Calculated properties

BF3 adsorbed on 4H-SiC(0001), with one OH on each top Si atom, coverage 1.02 per nm², intact by rev-vdW-DF2//r2SCAN+rVV10 (remark: not checked against measurements; an idealized termination) -> adsorption energy (negative if bound) -0.40 eV
H2O adsorbed on fluorinated wurtzite ZnO(0001), with 5.6 bridging F per nm², non-dissociative adsorption, θ = 0.92 nm⁻² by r2SCAN+rVV10 (remark: not checked against measurements; the slab has an unscreened polarization field; a bond of the surface opens) -> adsorption energy (negative if bound) -1.15 eV
Hf(NMe2)4 adsorbed on AlN(0001), with NH2 on three in four of the top Al atoms and NH3 on the rest, coverage 1.00 per nm², intact by RPBE-D3//r2SCAN+rVV10 (remark: not checked against measurements; the slab has an unscreened polarization field) -> adsorption energy (negative if bound) -0.77 eV
Ru(acac)3 adsorbed on Ru(0001) precovered with 3.8 NH per nm², 1.59 nm² cell, acac: acetylacetonate by r2SCAN+rVV10//rev-vdW-DF2 (remark: the same calculation in rev-vdW-DF2 missed its lab check on clean surfaces) -> adsorption energy (negative if bound) -2.74 eV, change in adsorption energy from the clean surface (positive if weaker) 1.06 eV
ZnEt2 adsorbed on bare Ge(100), with buckled dimers (p(2×2)), coverage 0.78 per nm², intact by RPA@PBEsol//r2SCAN+rVV10 (remark: not checked against measurements; at best metastable, as a reacted form is lower in r2SCAN+rVV10) -> adsorption energy (negative if bound) -0.67 eV
Hf(NEtMe)4 adsorbed on amorphous SiO2 with 2.1 OSiMe3 and 2.1 OH per nm², non-dissociative adsorption, θ = 0.69 nm⁻² by r2SCAN+rVV10 (remark: not checked against measurements; one small patch, and a learned potential made the glass; the surface is metastable, as it has a lower form) -> adsorption energy (negative if bound) -0.96 eV
H2O adsorbed on amorphous Al2O3 with 7.2 F per nm², coverage 0.90 per nm², intact by RPA+rSE@PBEsol//r2SCAN+rVV10 (remark: not checked against measurements; one small patch, and a learned potential made the glass; the surface is metastable, as it has a lower form; a bond of the surface opens) -> adsorption energy (negative if bound) -1.33 eV
N2 adsorbed on Mo(110), with half a layer of O in threefold hollows (2×1), coverage 0.89 per nm², intact by r2SCAN+rVV10 (remark: not checked against measurements) -> adsorption energy (negative if bound) -0.36 eV
HI(ads) on Si-terminated WSi2(112), tetragonal phase by optB88-vdW//rev-vdW-DF2 (remark: the same calculation in rev-vdW-DF2 missed its lab check; some starts fell apart, so it may be short-lived) -> adsorption energy (negative if bound) -0.37 eV
BF3 adsorbed on Si(111)-(1×1)-H with monolayer H termination of the top Si atoms, non-dissociative adsorption, θ = 0.87 nm⁻² by RPBE-D3//r2SCAN+rVV10 (remark: not checked against measurements) -> adsorption energy (negative if bound) -0.12 eV
COS adsorbed on hydroxylated anatase TiO2(001), with 4.7 terminal OH per nm², coverage 0.78 per nm², intact by RPBE-D3//r2SCAN+rVV10 (remark: not checked against measurements; the real surface's reconstruction is left out) -> adsorption energy (negative if bound) -0.36 eV
HCl/fluorinated m-ZrO2(-111) (18.0 F nm⁻²), non-dissociative adsorption, θ = 0.75 nm⁻² by rev-vdW-DF2//r2SCAN+rVV10 (remark: not checked against measurements; the surface is metastable, as it has a lower form; a bond of the surface opens) -> adsorption energy (negative if bound) -0.31 eV
CoCp2 adsorbed on bare NiAl(110), non-dissociative adsorption, θ = 1.08 nm⁻² by rev-vdW-DF2 (remark: the same calculation in r2SCAN+rVV10 missed its lab check) -> adsorption energy (negative if bound) -1.04 eV
O2 adsorbed on a bare GaAs(110) slab, non-dissociative adsorption, θ = 0.74 nm⁻² by HSE06-D3//r2SCAN+rVV10 (remark: the same calculation in r2SCAN+rVV10 missed its lab check; a bond of the surface opens) -> adsorption energy (negative if bound) -0.58 eV
hexafluorobutadiene adsorbed on bare Pt(111), non-dissociative adsorption, θ = 0.94 nm⁻² by vdW-DF2 (remark: the same calculation in r2SCAN+rVV10 missed its lab check) -> adsorption energy (negative if bound) -1.64 eV
Si3H8 adsorbed on Si-terminated CoSi2(111) by optB88-vdW//rev-vdW-DF2 (remark: the same calculation in rev-vdW-DF2 missed its lab check; an adsorbed state has a lower form, perhaps behind a barrier) -> adsorption energy (negative if bound) -0.63 eV, formation energy (against SiH4(g) and H2(g)) -0.43 eV
surface-bound CH3NCH2 on IrSi (011) in the b < a < c axis setting, Si-terminated by r2SCAN+rVV10//rev-vdW-DF2 (remark: the same calculation in rev-vdW-DF2 missed its lab check) -> adsorption energy (negative if bound) -2.00 eV, formation energy (against CH4(g), NH3(g) and H2(g)) 1.49 eV
MoOCl3* on Si-terminated Mo3Si(110) by rev-vdW-DF2 (remark: this method missed its lab check) -> adsorption energy (negative if bound) -3.24 eV, formation energy (against Mo(s), HCl(g), H2O(g) and H2(g)) -3.66 eV
atomic O adsorbed on fluorinated rutile SnO2(110), with 4.7 terminal F and 4.7 bridging F per nm², coverage 0.78 per nm² by r2SCAN+rVV10 (remark: not checked against measurements; depends on the slab's thickness) -> adsorption energy (negative if bound) -0.66 eV, adsorption energy (against half a free O2 molecule) 2.17 eV
AlHCl2/Ir(111) by optB88-vdW//rev-vdW-DF2 (remark: the same calculation in rev-vdW-DF2 missed its lab check; a bond is so stretched that an adsorbate may be little more than its pieces) -> adsorption energy (negative if bound) -3.00 eV, formation energy (against Al(s), HCl(g) and H2(g)) -4.91 eV
Co(acac)2 adsorbed on Co/Si-terminated CoSi(100) precovered with 15.4 Si per nm², 1.56 nm² cell, acac: acetylacetonate by RPBE//rev-vdW-DF2 (remark: the same calculation in rev-vdW-DF2 missed its lab check on clean surfaces; the surface itself rearranges; the layer is metastable) -> adsorption energy (negative if bound) -0.20 eV, change in adsorption energy from the clean surface (positive if weaker) 0.03 eV
MgCp2 adsorbed on fluorinated β-Ga2O3(010), with 2.9 terminal F and 8.7 bridging F per nm², non-dissociative adsorption, θ = 0.73 nm⁻² by r2SCAN+rVV10 (remark: not checked against measurements; partly dissociated, with a bond stretched by over 18%; the surface is metastable, as it has a lower form; a bond of the surface opens) -> adsorption energy (negative if bound) -3.46 eV
SiH2(NMe2)2 adsorbed on amorphous HfO2 with 6.7 OH per nm², coverage 0.84 per nm², intact by ωB97M-V//r2SCAN+rVV10 (remark: not checked against measurements; one small patch, and a learned potential made the glass) -> adsorption energy (negative if bound) -1.28 eV
benzaldehyde adsorbed on amorphous Si2N2O with 1.7 NH2, 3.4 OH and 3.4 NH per nm², non-dissociative adsorption, θ = 0.85 nm⁻² by rev-vdW-DF2//r2SCAN+rVV10 (remark: not checked against measurements; one small patch, and a learned potential made the glass; the surface is metastable, as it has a lower form) -> adsorption energy (negative if bound) -0.80 eV
CH3CH2NHCH3 adsorbed on Rh(111) by optB88-vdW//rev-vdW-DF2 (remark: the same calculation in rev-vdW-DF2 missed its lab check) -> adsorption energy (negative if bound) -1.49 eV, formation energy (against CH4(g), NH3(g) and H2(g)) 0.94 eV
atomic I adsorbed on Al-terminated θ-CuAl2(001) precovered with 10.9 F per nm², 1.46 nm² cell by rev-vdW-DF2 (remark: this method missed its lab check on clean surfaces; the surface itself rearranges; the layer has a lower arrangement that the search missed; the search may have missed a lower arrangement of the layer; may include a further rebuilding of the surface) -> adsorption energy (negative if bound) -3.05 eV, change in adsorption energy from the clean surface (positive if weaker) -0.21 eV
EtOH adsorbed on Si0.5Ge0.5(100)-(2×1), with one Cl on each dimer atom, non-dissociative adsorption, θ = 0.82 nm⁻² by r2SCAN+rVV10 (remark: not checked against measurements; one random arrangement of the alloy) -> adsorption energy (negative if bound) -0.38 eV
amorphous Si3N4 with 4.3 NH2 and 4.3 NH per nm², with adsorbed HfCl4, non-dissociative adsorption, θ = 0.86 nm⁻² by RPA@PBEsol//r2SCAN+rVV10 (remark: not checked against measurements; one small patch, and a learned potential made the glass; the surface is metastable, as it has a lower form) -> adsorption energy (negative if bound) -1.86 eV
Cl adatom on Si-terminated tetragonal MoSi2(112) by RPBE//rev-vdW-DF2 (remark: the same calculation in rev-vdW-DF2 missed its lab check) -> adsorption energy (negative if bound) -3.45 eV, formation energy (against HCl(g) and H2(g)) -1.25 eV
AlEt3 adsorbed on TiN(111), with a full layer of O in the places of the next N, and H on one O in three, coverage 1.08 per nm², intact by r2SCAN+rVV10 in VASP (remark: not checked against measurements; an idealized termination; counts from the monomer, though the vapour can be largely dimers) -> adsorption energy (negative if bound) -1.83 eV
C2F6 on unpassivated, bare Cu(111), non-dissociative adsorption, θ = 1.14 nm⁻² by rev-vdW-DF2 (remark: the same calculation in r2SCAN+rVV10 missed its lab check) -> adsorption energy (negative if bound) -0.18 eV
CH3NH2 adsorbed on Si-terminated TiSi2(111) (Strukturbericht C54) by RPBE//rev-vdW-DF2 (remark: the same calculation in rev-vdW-DF2 missed its lab check) -> adsorption energy (negative if bound) -0.23 eV, formation energy (against CH4(g), NH3(g) and H2(g)) 0.93 eV